DFT results

Crystal  Symmetry  Case  Theory  Mean distance to the nearest neighbour [Å]  Mean distance from the Y site to its 8 nearest neighbours [Å]
YBiO4  #15  at the lattice parameters of LaBiO4  r²SCAN  2.147  2.508